Calculated properties

## neutral B atom interacting with a neutral Nb atom in vacuum, lowest potential curve found, separated-atom asymptote set to zero
scalar-relativistic LDA results
remark: not checked against measurements
interaction potential at an internuclear distance of 0.125 Å: 9536.8 eV
interaction potential at an internuclear distance of 0.15 Å: 6884.9 eV
interaction potential at an internuclear distance of 0.2 Å: 4015.9 eV
interaction potential at an internuclear distance of 0.25 Å: 2604.7 eV
interaction potential at an internuclear distance of 0.3 Å: 1760.6 eV
interaction potential at an internuclear distance of 0.35 Å: 1210.5 eV

## neutral S atom interacting with a neutral Cs atom in vacuum, lowest potential curve found, separated-atom asymptote set to zero
scalar-relativistic LDA results
remark: not checked against measurements
interaction potential at an internuclear distance of 0.6 Å: 918.7 eV
interaction potential at an internuclear distance of 0.7 Å: 554.9 eV
interaction potential at an internuclear distance of 0.8 Å: 355.4 eV
interaction potential at an internuclear distance of 0.9 Å: 240.3 eV
interaction potential at an internuclear distance of 1 Å: 165.0 eV
interaction potential at an internuclear distance of 1.1 Å: 113.4 eV

## neutral Te atom interacting with a neutral Tl atom in vacuum, lowest potential curve found, separated-atom asymptote set to zero
scalar-relativistic Hartree-Fock results
remark: not checked against measurements; lacks spin-orbit coupling, which matters here
interaction potential at an internuclear distance of 1.2 Å: 153.7 eV
interaction potential at an internuclear distance of 1.3 Å: 100.3 eV
interaction potential at an internuclear distance of 1.4 Å: 66.08 eV
interaction potential at an internuclear distance of 1.5 Å: 43.78 eV
interaction potential at an internuclear distance of 1.6 Å: 29.00 eV
interaction potential at an internuclear distance of 1.8 Å: 12.32 eV

## an isolated pair of neutral Cu and Rh atoms, lowest electronic state found, relative to the separate atoms
scalar-relativistic Hartree-Fock results
remark: not checked against measurements
interaction potential at an internuclear distance of 0.3 Å: 8270.2 eV
interaction potential at an internuclear distance of 0.35 Å: 5556.2 eV
interaction potential at an internuclear distance of 0.4 Å: 3846.8 eV
interaction potential at an internuclear distance of 0.45 Å: 2758.4 eV
interaction potential at an internuclear distance of 0.5 Å: 2024.4 eV
interaction potential at an internuclear distance of 0.6 Å: 1053.6 eV

## neutral Xe atom interacting with a neutral Au atom in vacuum, lowest potential curve found, separated-atom asymptote set to zero
scalar-relativistic Hartree-Fock results
remark: not checked against measurements
interaction potential at an internuclear distance of 2.6 Å: 0.896 eV
interaction potential at an internuclear distance of 2.8 Å: 0.560 eV

## neutral F atom interacting with a neutral Ar atom in vacuum, lowest potential curve found, separated-atom asymptote set to zero
scalar-relativistic Hartree-Fock results
remark: not checked against measurements
interaction potential at an internuclear distance of 0.35 Å: 1066.5 eV
interaction potential at an internuclear distance of 0.4 Å: 780.6 eV
interaction potential at an internuclear distance of 0.45 Å: 591.2 eV
interaction potential at an internuclear distance of 0.5 Å: 453.3 eV
interaction potential at an internuclear distance of 0.6 Å: 256.3 eV
interaction potential at an internuclear distance of 0.7 Å: 144.3 eV

## neutral Se atom interacting with a neutral Re atom in vacuum, lowest potential curve found, separated-atom asymptote set to zero
scalar-relativistic LDA results
remark: not checked against measurements; lacks spin-orbit coupling, which matters here
interaction potential at an internuclear distance of 1.6 Å: 7.000 eV
interaction potential at an internuclear distance of 1.8 Å: -1.132 eV
interaction potential at an internuclear distance of 2 Å: -4.042 eV
interaction potential at an internuclear distance of 2.2 Å: -4.550 eV

## neutral Se atom interacting with a neutral Y atom in vacuum, lowest potential curve found, separated-atom asymptote set to zero
scalar-relativistic CCSD(T) results
remark: not checked against measurements
interaction potential at an internuclear distance of 1 Å: 170.7 eV
interaction potential at an internuclear distance of 1.1 Å: 113.6 eV
interaction potential at an internuclear distance of 1.2 Å: 75.90 eV
interaction potential at an internuclear distance of 1.4 Å: 33.86 eV
interaction potential at an internuclear distance of 1.5 Å: 22.01 eV
interaction potential at an internuclear distance of 1.6 Å: 13.48 eV

## neutral Ru atom interacting with a neutral Pd atom in vacuum, lowest potential curve found, separated-atom asymptote set to zero
scalar-relativistic MP2 results
remark: not checked against measurements
interaction potential at an internuclear distance of 1.6 Å: 8.215 eV

## neutral Cl atom interacting with a neutral Pb atom in vacuum, lowest potential curve found, separated-atom asymptote set to zero
scalar-relativistic r2SCAN results
remark: not checked against measurements; lacks spin-orbit coupling, which matters here
interaction potential at an internuclear distance of 1.6 Å: 12.19 eV
interaction potential at an internuclear distance of 1.8 Å: 2.731 eV
interaction potential at an internuclear distance of 2 Å: -1.556 eV
interaction potential at an internuclear distance of 2.2 Å: -3.316 eV

## neutral Sb atom interacting with a neutral Xe atom in vacuum, lowest potential curve found, separated-atom asymptote set to zero
scalar-relativistic PBE0 results
remark: not checked against measurements
interaction potential at an internuclear distance of 2.4 Å: 2.677 eV
interaction potential at an internuclear distance of 2.6 Å: 1.728 eV
interaction potential at an internuclear distance of 2.8 Å: 1.285 eV
interaction potential at an internuclear distance of 3 Å: 0.716 eV
interaction potential at an internuclear distance of 3.25 Å: 0.335 eV
interaction potential at an internuclear distance of 3.5 Å: 0.149 eV

## neutral Cu atom interacting with a neutral Re atom in vacuum, lowest potential curve found, separated-atom asymptote set to zero
scalar-relativistic PBE0 results
remark: not checked against measurements; lacks spin-orbit coupling, which matters here
interaction potential at an internuclear distance of 1 Å: 149.5 eV
interaction potential at an internuclear distance of 1.1 Å: 91.81 eV
interaction potential at an internuclear distance of 1.2 Å: 57.17 eV
interaction potential at an internuclear distance of 1.3 Å: 36.00 eV
interaction potential at an internuclear distance of 1.4 Å: 22.81 eV
interaction potential at an internuclear distance of 1.5 Å: 14.49 eV

## neutral Sc atom interacting with a neutral Te atom in vacuum, lowest potential curve found, separated-atom asymptote set to zero
scalar-relativistic CCSD(T) results
remark: not checked against measurements
interaction potential at an internuclear distance of 0.3 Å: 7227.6 eV
interaction potential at an internuclear distance of 0.35 Å: 4874.9 eV
interaction potential at an internuclear distance of 0.4 Å: 3425.8 eV
interaction potential at an internuclear distance of 0.45 Å: 2493.6 eV
interaction potential at an internuclear distance of 0.5 Å: 1864.5 eV
interaction potential at an internuclear distance of 0.6 Å: 1052.6 eV

## neutral Sr atom interacting with a neutral Hg atom in vacuum, lowest potential curve found, separated-atom asymptote set to zero
scalar-relativistic r2SCAN results
remark: not checked against measurements
interaction potential at an internuclear distance of 2.4 Å: 1.966 eV
interaction potential at an internuclear distance of 2.6 Å: 1.074 eV
interaction potential at an internuclear distance of 2.8 Å: 0.474 eV
interaction potential at an internuclear distance of 3 Å: 0.148 eV
interaction potential at an internuclear distance of 3.25 Å: -0.044 eV
interaction potential at an internuclear distance of 3.5 Å: -0.113 eV

## neutral Ti atom interacting with a neutral Hf atom in vacuum, lowest potential curve found, separated-atom asymptote set to zero
scalar-relativistic r2SCAN results
remark: not checked against measurements; r2SCAN's free Ti atom has a configuration that isn't the lowest in CCSD(T); lacks spin-orbit coupling, which matters here
interaction potential at an internuclear distance of 1 Å: 127.7 eV
interaction potential at an internuclear distance of 1.1 Å: 78.89 eV
interaction potential at an internuclear distance of 1.2 Å: 48.84 eV
interaction potential at an internuclear distance of 1.3 Å: 29.35 eV
interaction potential at an internuclear distance of 1.4 Å: 16.95 eV
interaction potential at an internuclear distance of 1.5 Å: 9.189 eV

## neutral Cu atom interacting with a neutral Xe atom in vacuum, lowest potential curve found, separated-atom asymptote set to zero
scalar-relativistic CCSD(T) results
remark: not checked against measurements
interaction potential at an internuclear distance of 2.2 Å: 0.771 eV
interaction potential at an internuclear distance of 2.4 Å: 0.309 eV
interaction potential at an internuclear distance of 2.6 Å: 0.134 eV

## neutral Pd atom interacting with a neutral Xe atom in vacuum, lowest potential curve found, separated-atom asymptote set to zero
scalar-relativistic Hartree-Fock results
remark: not checked against measurements
interaction potential at an internuclear distance of 0.8 Å: 703.7 eV
interaction potential at an internuclear distance of 0.9 Å: 451.8 eV
interaction potential at an internuclear distance of 1 Å: 289.3 eV
interaction potential at an internuclear distance of 1.1 Å: 184.0 eV
interaction potential at an internuclear distance of 1.2 Å: 117.6 eV
interaction potential at an internuclear distance of 1.3 Å: 75.97 eV

## neutral Cl atom interacting with a neutral Sb atom in vacuum, lowest potential curve found, separated-atom asymptote set to zero
scalar-relativistic r2SCAN results
remark: not checked against measurements
interaction potential at an internuclear distance of 2 Å: -1.893 eV
interaction potential at an internuclear distance of 2.2 Å: -3.094 eV

## neutral Br atom interacting with a neutral Re atom in vacuum, lowest potential curve found, separated-atom asymptote set to zero
scalar-relativistic CCSD(T) results
remark: not checked against measurements
interaction potential at an internuclear distance of 0.5 Å: 3098.9 eV
interaction potential at an internuclear distance of 0.6 Å: 1618.5 eV
interaction potential at an internuclear distance of 0.7 Å: 906.8 eV
interaction potential at an internuclear distance of 0.8 Å: 542.1 eV
interaction potential at an internuclear distance of 0.9 Å: 336.4 eV
interaction potential at an internuclear distance of 1 Å: 213.0 eV

## an isolated pair of neutral Si and S atoms, lowest electronic state found, relative to the separate atoms
scalar-relativistic LDA results
remark: not checked against measurements
interaction potential at an internuclear distance of 0.125 Å: 11267.7 eV
interaction potential at an internuclear distance of 0.15 Å: 8248.4 eV
interaction potential at an internuclear distance of 0.2 Å: 4784.4 eV
interaction potential at an internuclear distance of 0.25 Å: 3003.9 eV
interaction potential at an internuclear distance of 0.3 Å: 2021.9 eV
interaction potential at an internuclear distance of 0.35 Å: 1448.0 eV

## neutral Be atom interacting with a neutral Zn atom in vacuum, lowest potential curve found, separated-atom asymptote set to zero
scalar-relativistic CCSD(T) results
remark: not checked against measurements; less sure, as one determinant describes the pair poorly
interaction potential at an internuclear distance of 2.2 Å: 0.464 eV

## neutral Al atom interacting with a neutral Se atom in vacuum, lowest potential curve found, separated-atom asymptote set to zero
scalar-relativistic ωB97M-V results
remark: not checked against measurements
interaction potential at an internuclear distance of 0.5 Å: 900.9 eV
interaction potential at an internuclear distance of 0.7 Å: 300.7 eV
interaction potential at an internuclear distance of 0.8 Å: 180.9 eV
interaction potential at an internuclear distance of 0.9 Å: 114.4 eV
interaction potential at an internuclear distance of 1 Å: 75.21 eV
interaction potential at an internuclear distance of 1.1 Å: 50.35 eV

## an isolated pair of neutral Sr and Ir atoms, lowest electronic state found, relative to the separate atoms
scalar-relativistic PBE0 results
remark: not checked against measurements
interaction potential at an internuclear distance of 0.35 Å: 9901.2 eV
interaction potential at an internuclear distance of 0.4 Å: 6814.1 eV
interaction potential at an internuclear distance of 0.45 Å: 4792.1 eV
interaction potential at an internuclear distance of 0.5 Å: 3394.2 eV
interaction potential at an internuclear distance of 0.6 Å: 1802.4 eV
interaction potential at an internuclear distance of 0.7 Å: 1037.2 eV

## neutral Ar atom interacting with a neutral Ga atom in vacuum, lowest potential curve found, separated-atom asymptote set to zero
scalar-relativistic LDA results
remark: not checked against measurements
interaction potential at an internuclear distance of 1.1 Å: 59.59 eV
interaction potential at an internuclear distance of 1.2 Å: 39.92 eV
interaction potential at an internuclear distance of 1.3 Å: 26.71 eV
interaction potential at an internuclear distance of 1.4 Å: 17.90 eV
interaction potential at an internuclear distance of 1.5 Å: 12.05 eV
interaction potential at an internuclear distance of 1.6 Å: 8.153 eV

## neutral Se atom interacting with a neutral Rb atom in vacuum, lowest potential curve found, separated-atom asymptote set to zero
scalar-relativistic ωB97M-V results
remark: not checked against measurements
interaction potential at an internuclear distance of 1.3 Å: 50.90 eV
interaction potential at an internuclear distance of 1.4 Å: 34.51 eV
interaction potential at an internuclear distance of 1.5 Å: 23.61 eV
interaction potential at an internuclear distance of 1.6 Å: 16.32 eV
interaction potential at an internuclear distance of 1.8 Å: 7.357 eV
interaction potential at an internuclear distance of 2 Å: 2.507 eV

## an isolated pair of neutral Re and Pt atoms, lowest electronic state found, relative to the separate atoms
scalar-relativistic MP2 results
remark: not checked against measurements; lacks spin-orbit coupling, which matters here
interaction potential at an internuclear distance of 1.1 Å: 186.6 eV
interaction potential at an internuclear distance of 1.2 Å: 114.3 eV
interaction potential at an internuclear distance of 1.3 Å: 69.53 eV
interaction potential at an internuclear distance of 1.4 Å: 41.37 eV
interaction potential at an internuclear distance of 1.5 Å: 23.76 eV
interaction potential at an internuclear distance of 1.6 Å: 12.84 eV

## neutral W atom interacting with a neutral Tl atom in vacuum, lowest potential curve found, separated-atom asymptote set to zero
scalar-relativistic PBE0 results
remark: not checked against measurements
interaction potential at an internuclear distance of 0.45 Å: 7876.4 eV
interaction potential at an internuclear distance of 0.5 Å: 5489.6 eV
interaction potential at an internuclear distance of 0.6 Å: 2819.4 eV
interaction potential at an internuclear distance of 0.7 Å: 1565.5 eV
interaction potential at an internuclear distance of 0.8 Å: 908.7 eV
interaction potential at an internuclear distance of 0.9 Å: 546.2 eV

## an isolated pair of neutral Br and Pd atoms, lowest electronic state found, relative to the separate atoms
scalar-relativistic Hartree-Fock results
remark: not checked against measurements
interaction potential at an internuclear distance of 1.3 Å: 45.39 eV
interaction potential at an internuclear distance of 1.4 Å: 28.90 eV
interaction potential at an internuclear distance of 1.5 Å: 18.18 eV
interaction potential at an internuclear distance of 1.6 Å: 11.16 eV
interaction potential at an internuclear distance of 1.8 Å: 3.408 eV
interaction potential at an internuclear distance of 2 Å: -0.233 eV

## neutral Rb atom interacting with a neutral Xe atom in vacuum, lowest potential curve found, separated-atom asymptote set to zero
scalar-relativistic ωB97M-V results
remark: not checked against measurements
interaction potential at an internuclear distance of 2.2 Å: 6.828 eV
interaction potential at an internuclear distance of 2.4 Å: 3.744 eV
interaction potential at an internuclear distance of 2.6 Å: 2.027 eV
interaction potential at an internuclear distance of 2.8 Å: 1.086 eV
interaction potential at an internuclear distance of 3 Å: 0.579 eV
interaction potential at an internuclear distance of 3.25 Å: 0.267 eV

## neutral Ca atom interacting with a neutral Cd atom in vacuum, lowest potential curve found, separated-atom asymptote set to zero
scalar-relativistic Hartree-Fock results
remark: not checked against measurements
interaction potential at an internuclear distance of 0.6 Å: 988.0 eV
interaction potential at an internuclear distance of 0.7 Å: 572.0 eV
interaction potential at an internuclear distance of 0.8 Å: 343.2 eV
interaction potential at an internuclear distance of 0.9 Å: 216.8 eV
interaction potential at an internuclear distance of 1 Å: 143.0 eV
interaction potential at an internuclear distance of 1.1 Å: 97.29 eV

## neutral Sr atom interacting with a neutral Mo atom in vacuum, lowest potential curve found, separated-atom asymptote set to zero
scalar-relativistic PBE0 results
remark: not checked against measurements
interaction potential at an internuclear distance of 1.4 Å: 34.98 eV
interaction potential at an internuclear distance of 1.5 Å: 22.48 eV
interaction potential at an internuclear distance of 1.6 Å: 14.33 eV
interaction potential at an internuclear distance of 1.8 Å: 5.860 eV
interaction potential at an internuclear distance of 2 Å: 2.842 eV
interaction potential at an internuclear distance of 2.2 Å: 1.521 eV

## an isolated pair of neutral H and Re atoms, lowest electronic state found, relative to the separate atoms
scalar-relativistic r2SCAN results
remark: not checked against measurements; lacks spin-orbit coupling, which matters here
interaction potential at an internuclear distance of 1 Å: 7.300 eV
interaction potential at an internuclear distance of 1.1 Å: 3.210 eV
interaction potential at an internuclear distance of 1.2 Å: 0.653 eV
interaction potential at an internuclear distance of 1.3 Å: -0.903 eV
interaction potential at an internuclear distance of 1.4 Å: -1.793 eV